With r²SCAN+rVV10, we obtain for the reaction Ta(NMe2)5 → Ta(NMe2)4* + NMe2* (Ta(NMe2)5 = pentakis(dimethylamido)tantalum) on TiN (100), bare (1.16 nm² of surface per supercell) (remark: crowded by its periodic images) a d_TS(Ta–N) of the bond cleaved in the reaction of 3.95 angstrom, a lower bound on ν_imag of the transition state of 151 1/cm and a zero-point energy correction to the transition-state energy relative to the separated reactants of 0.04 eV.